{"compound": "LiYAs₂O₇", "space_group": "C2", "method": "r2SCAN meta-GGA", "electron density of states mass [m_e]": 0.55, "effective density of conduction states at 300 K [per cm³]": 1e+19, "distance to the next conduction band [eV]": 2.29, "hole mass [m_e]": 4.1, "hole density of states mass [m_e]": 4.4, "effective density of valence states at 300 K [per cm³]": 2.4e+20}